Simulation summary

Compound; Symmetry; System; Method; Remark; Result
clean RuAl(110); -; "C atom (in CO; bonded to O, and to Ru of the surface) of reacted W(CO)6 (split into C4O4W (on Al and Ru) and 2 × CO (on Ru)), at a coverage of 1.00/nm²"; RPBE ΔSCF on r²SCAN+rVV10 geometries; "its lab check passed, but had no case like this; other products may be lower"; core-level C 1s binding energy (from the Fermi level, calibrated to one measured line) 285.47 eV
the gas-phase dissociative ionization e⁻ + GaMe2(NSi2H6) → GaMe2 + NSi2H6⁺ (rearranged) + 2 e⁻; -; -; CCSD(T)//ωB97X-D3(BJ); not checked against measurements; thermochemical threshold energy at 0 K 10.22 eV
Si(110) slab with the remaining surface sites capped by H atoms; -; reaction Si3H8(g) → Si3H7* + H* (dissociative adsorption) at two bonded surface atoms (bare Si and bare Si), 1.25 nm² supercell; transition-state theory on HSE06-D3(BJ)//r²SCAN+rVV10; r2SCAN+rVV10 missed its lab check on barriers; "log10 of the rate constant of crossing the barrier in s⁻¹ (from the adsorbed state, 800 °C) 10.1; log10 of the rate constant of crossing the barrier in s⁻¹ (from the adsorbed state, 1000 °C) 10.4"
gaseous SiCl2(NMe3); -; name: dichloro(trimethylamine)silicon; binary-encounter-Bethe (BEB) theory on Hartree-Fock orbitals with an ωB97M-V threshold; not checked against measurements; "peak total electron-impact ionization cross section 19.6 Å²; electron energy at the peak of the ionization cross section 70 eV"
bare Cu(111); -; ordered monolayer of the thiol C12H10S (R-SH → RS* + ½ H2, R = biphenyl-4-yl), 3.64 molecules per nm², 1 per cell; r²SCAN+rVV10 on rev-vdW-DF2 geometries; not checked against measurements; work function of the uncoated surface 4.95 eV
H/Si0.5Ge0.5(100)-(2×1) with two H per dimer, one on each atom; -; F atom (bonded to Ge of the surface) of reacted XeF2 (split into Xe (with no bond to the surface), F (on Si) and F (on Ge)), at a coverage of 0.82/nm²; r²SCAN on r²SCAN+rVV10 geometries; "one random arrangement of the alloy; other products may be lower"; "Bader charge of F (ground state) -0.76 e; Bader charge of F (with the core hole, counting its charge) -0.03 e; adsorbate's gain of Bader electrons with the core hole (which overstates the charge transfer) 0.25"
Ti(N(CH3)2)4 adsorbed on Si-terminated C54-TiSi2(111) precovered with 17.6 Ti per nm²; -; surface cell area 1.82 nm²; rev-vdW-DF2; the program warned about an electronic state; "shortest bond from adsorbate Ti to surface Ti 2.91 Å; shortest bond from adsorbate C to surface Ti 2.48 Å; shortest bond from adsorbate H to surface Ti 2.10 Å; shortest bond from adsorbate N to surface Ti 2.10 Å; C-H bond length within the adsorbate 1.15 Å; longest Ti-N bond length within the adsorbate 2.13 Å"
bare Mo(110); -; "surface Mo atom (bonded to H and 10 Mo, and to C of the adsorbate; 0.1 Å above the adsorbate-free surface's top heavy atom) beside reacted AlHMe2 (split into CH3Al (on Mo), H (on Mo) and CH3 (on Mo)), coverage 0.89 per nm²"; RPBE ΔSCF on r²SCAN+rVV10 geometries; "its lab check passed, but had no case like this; other products may be lower"; "core-level Mo 3d5/2 binding energy (from the Fermi level, calibrated to one measured line) 227.79 eV; core-level Mo 3d5/2 binding-energy shift (relative to the substrate's own line) -0.10 eV"
TaAl3; I4/mmm; D022 structure, in tension along [001], other stresses relaxed; DFT (r2SCAN); past the first instability in r2SCAN; "shortest Ta-Al distance (among the unstrained crystal's neighbours, at the highest stress) 2.66 Å; longest Ta-Al distance (among the unstrained crystal's neighbours, at the highest stress) 3.25 Å; shortest Al-Al distance (among the unstrained crystal's neighbours, at the highest stress) 2.66 Å; longest Al-Al distance (among the unstrained crystal's neighbours, at the highest stress) 3.25 Å"
RhAl; Pm-3m; random distribution of Cl on the Rh sublattice, 6.1 defects per 100 lattice sites, i.e. 12% of the Rh sublattice; DFT (PBEsol); many defects may have changed form on relaxing; "density 7.36 g/cm³; volume change from the perfect crystal with as many sites (uncertain by 0.5 points or more) 4.6 %"
splitting of a free CF3CF2CHF2 molecule into neutral CF3CF2CHF and F fragments; -; parent molecule: 1,1,1,2,2,3,3-heptafluoropropane; r²SCAN-D4//ωB97X-D3(BJ); not checked against measurements; bond dissociation energy at 0 K 4.82 eV
C; Fd-3m; in uniaxial strain normal to (100), lateral lattice held; RPBE; "not checked against measurements; in r2SCAN an instability sets in before the peak"; "ideal strength in uniaxial strain (first peak of the true stress) 214.6 GPa; engineering tensile strain at the peak stress 39 %"